Simulation summary

## Sn<sub>3</sub>GeTe<sub>4</sub> (space group Pm-3m, no. 221)
SCAN+rVV10 results
remark: doubtful: the cell and its end members may not have kept one structure
formation energy referenced to the Fm-3m phases of SnTe and GeTe: 18.52 meV atom⁻¹

## SnGeTe<sub>2</sub> (space group P4/mmm, no. 123)
DFT (LDA) results
remark: doubtful: the cell and its end members may not have kept one structure
formation energy referenced to the Fm-3m phases of SnTe and GeTe: 28.96 meV atom⁻¹

## SnGe<sub>3</sub>Te<sub>4</sub> (space group Pm-3m, no. 221)
DFT-r2SCAN results
remark: doubtful: the cell and its end members may not have kept one structure
formation energy referenced to the Fm-3m phases of SnTe and GeTe: 22.19 meV atom⁻¹